Computed values

ωB97M-V//r²SCAN+rVV10 gives acetylacetone (enol) adsorbed on hydroxylated hexagonal La2O3(0001), with 10.0 OH per nm² (coverage 0.83 per nm², reacted: split into C5H7O2 (on La) and H (on O), 1 O-H bond opened) (remark: not checked against measurements; one of several forms of this termination; the surface is metastable, as it has a lower form; other products may be lower) a reactive adsorption energy from the gas (negative if exothermic) of -1.64 eV.
HSE06-D3//r²SCAN+rVV10 gives HBr on clean Ge(100)-p(2×2) with buckled dimers (coverage 0.78 per nm², reacted: split into Br (on Ge) and H (on Ge), 1 Br-H bond opened) (remark: the same calculation in r2SCAN+rVV10 missed its lab check) a reactive adsorption energy from the gas (negative if exothermic) of -2.14 eV.
vdW-DF2 predicts that Cl2 adsorbed on Ir(111)-(2×2)-O with 0.25 ML O in fcc hollows (coverage 0.98 per nm², reacted: split into 2 × Cl (on Ir), 1 Cl-Cl bond opened) (remark: not checked against measurements; other products may be lower) has a reactive adsorption energy from the gas (negative if exothermic) of -2.26 eV.
HSE06-D3//r²SCAN+rVV10 gives clean monoclinic ZrO2(001) substrate after H2S adsorption (coverage 0.93 per nm², reacted: split into SH (on Zr) and H (on O), 1 S-H bond opened) (remark: not checked against measurements; the surface is metastable, as it has a lower form; other products may be lower) a reactive adsorption energy from the gas (negative if exothermic) of -2.74 eV.
HSE06-D3//r²SCAN+rVV10 gives H2S on an initially clean (10-10) surface of AlN (coverage 1.08 per nm², reacted: split into SH (on Al) and H (on N), 1 S-H bond opened) (remark: not checked against measurements) a reactive adsorption energy from the gas (negative if exothermic) of -3.04 eV.
HSE06-D3//r²SCAN+rVV10 predicts that HBr adsorbed on bare Si0.5Ge0.5(100), with buckled dimers (p(2×2)) (coverage 0.82 per nm², reacted: split into Br (on Si) and H (on Ge), 1 Br-H bond opened) (remark: the same calculation in r2SCAN+rVV10 missed its lab check; one random arrangement of the alloy; other products may be lower) has a reactive adsorption energy from the gas (negative if exothermic) of -2.52 eV.
rev-vdW-DF2 gives SiMe3(NEt2) adsorbed on bare RuO2(110) (coverage 0.85 per nm², reacted: split into SiC6H16N (on O) and CH3 (on Ru), 1 Si-C bond opened) (remark: the same calculation in r2SCAN+rVV10 missed its lab check; other products may be lower) a reactive adsorption energy from the gas (negative if exothermic) of -2.67 eV.
rev-vdW-DF2 gives HfI4 on O-capped TiN(111), one full O layer on the next layer's N sites (coverage 1.08 per nm², reacted: split into HfI3 (on O and Ti) and I (on Ti), 1 Hf-I bond opened) (remark: not checked against measurements; an idealized termination; other products may be lower) a reactive adsorption energy from the gas (negative if exothermic) of -1.51 eV.
rev-vdW-DF2//r²SCAN+rVV10 gives GaEt3 adsorbed on Si(100)-(2×1), with one F on each dimer atom (coverage 0.85 per nm², reacted: split into GaC4H10F (with F from the surface, unbound) and C2H5 (on Si), 1 Ga-C bond opened) (remark: not checked against measurements; other products may be lower) a reactive adsorption energy from the gas (negative if exothermic) of -1.52 eV.
ωB97M-V//r²SCAN+rVV10 predicts that SiMe3Cl adsorbed on amorphous InGaZnO4 with 6.9 OH per nm² (coverage 0.86 per nm², reacted: split into SiC3H9 (on O) and Cl (on In), 1 Si-Cl bond opened) (remark: not checked against measurements; one small patch, and a learned potential made the glass; the surface is metastable, as it has a lower form; other products may be lower) has a reactive adsorption energy from the gas (negative if exothermic) of -1.84 eV.
ωB97M-V//r²SCAN+rVV10 gives adsorbed WCl6 on clean anatase-TiO2(101) (coverage 0.86 per nm², reacted: split into WCl5 (on O and Ti) and Cl (on Ti), 1 W-Cl bond opened) (remark: not checked against measurements; other products may be lower) a reactive adsorption energy from the gas (negative if exothermic) of -2.03 eV.
rev-vdW-DF2//r²SCAN+rVV10 predicts that InMe3 adsorbed on amorphous Al2O3 with 7.2 F per nm² (coverage 0.90 per nm², reacted: split into InC2H6 (on F) and CH3 (on Al), 1 In-C bond opened) (remark: not checked against measurements; one small patch, and a learned potential made the glass; the surface is metastable, as it has a lower form; other products may be lower) has a reactive adsorption energy from the gas (negative if exothermic) of -1.68 eV.
r²SCAN+rVV10 gives CF2 on an otherwise clean Al(111) surface (coverage 0.91 per nm², reacted: split into CF (on Al) and F (on Al), 1 C-F bond opened) (remark: this method missed its lab check; other products may be lower) a reactive adsorption energy from the gas (negative if exothermic) of -3.63 eV.
rev-vdW-DF2//r²SCAN+rVV10 predicts that HCOOH adsorbed on amorphous HfO2 with 6.7 OH per nm² (coverage 0.84 per nm², reacted: split into CHO2 (on Hf) and H (on O), 1 O-H bond opened) (remark: not checked against measurements; one small patch, and a learned potential made the glass; other products may be lower) has a reactive adsorption energy from the gas (negative if exothermic) of -1.08 eV.
r²SCAN+rVV10 gives ZrCl4 adsorbate on the clean (110) face of rutile-structured SnO2 (coverage 0.78 per nm², reacted: split into ZrCl3 (on O and Sn) and Cl (on Sn), 1 Zr-Cl bond opened) (remark: not checked against measurements; depends on the slab's thickness; other products may be lower) a reactive adsorption energy from the gas (negative if exothermic) of -4.21 eV.
vdW-DF2 predicts that RuCp2 adsorbed on bare NiSi(010), in the setting Pnma, whose b is the shortest axis (coverage 0.89 per nm², reacted: 2 of its C on 1 Si, its Ru on 1 Si, rearranged, and in the adsorbate 1 Ru-C and 1 C-H bonds opened and 1 Ru-H bond formed) (remark: not checked against measurements; the thin slab distorts; the surface is metastable, as it has a lower form; other products may be lower) has a reactive adsorption energy from the gas (negative if exothermic) of -0.41 eV.
RPBE gives Cl2 adsorbed on bare Cu(111) (coverage 1.14 per nm², reacted: split into 2 × Cl (on Cu), 1 Cl-Cl bond opened) (remark: the same calculation in r2SCAN+rVV10 missed its lab check) a reactive adsorption energy from the gas (negative if exothermic) of -3.27 eV.
r²SCAN+rVV10 gives SOCl2 on an otherwise clean Co(0001) surface (coverage 1.19 per nm², reacted: split into S (on Co), O (on Co) and 2 × Cl (on Co), 1 S-O and 2 S-Cl bonds opened) (remark: this method missed its lab check) a reactive adsorption energy from the gas (negative if exothermic) of -7.91 eV.
r²SCAN+rVV10 gives Ga(NMe2)3 adsorbed on hydroxylated β-Ga2O3(010), with 5.8 terminal OH and 5.8 bridging OH per nm² (coverage 0.73 per nm², reacted: GaC6H19N3 (with H from the surface, on Ga and O)) (remark: not checked against measurements; counts from the monomer, though the vapour can be largely dimers; other products may be lower) a reactive adsorption energy from the gas (negative if exothermic) of -2.68 eV.
rev-vdW-DF2 predicts that MoF6 adsorbed on W(110)-(2×1)-O with 0.5 ML O in threefold hollows (coverage 0.88 per nm², reacted: split into MoF5 (on O and W) and F (on W), 1 Mo-F bond opened) (remark: not checked against measurements; other products may be lower) has a reactive adsorption energy from the gas (negative if exothermic) of -1.55 eV.
r²SCAN+rVV10 gives Sn(NMe2)4 adsorbed on bare cubic TaN(100), distorted (coverage 0.65 per nm², reacted: split into SnC6H18N3 (on Ta) and C2H6N (on Ta), 1 Sn-N bond opened) (remark: this method missed its lab check; the thin slab distorts; the surface is metastable, as it has a lower form; other products may be lower) a reactive adsorption energy from the gas (negative if exothermic) of -6.21 eV.
rev-vdW-DF2//r²SCAN+rVV10 predicts that CO/a-SiO2 (dried surface, strained exposed Si, 1.4 free OH nm⁻²) (coverage 0.69 per nm², reacted: its C on 1 O and 1 Si, inserted into a surface bond, and in the surface 1 Si-O bond opened) (remark: the same calculation in r2SCAN+rVV10 missed its lab check; one small patch, and a learned potential made the glass; the surface is metastable, as it has a lower form; other products may be lower) has a reactive adsorption energy from the gas (negative if exothermic) of -0.64 eV.
HSE06-D3//r²SCAN+rVV10 predicts that H2S adsorption on clean P6_3mc ZnO(10-10) (coverage 0.75 per nm², reacted: split into SH (on Zn) and H (on O), 1 S-H bond opened) (remark: not checked against measurements) has a reactive adsorption energy from the gas (negative if exothermic) of -2.02 eV.
rev-vdW-DF2 predicts that CoCp(CO)2 adsorbed on bare Ru(0001) (coverage 0.99 per nm², reacted: split into CoC6H5O (on Ru) and CO (on Ru), 1 Co-C bond opened) (remark: the same calculation in r2SCAN+rVV10 missed its lab check; other products may be lower) has a reactive adsorption energy from the gas (negative if exothermic) of -3.82 eV.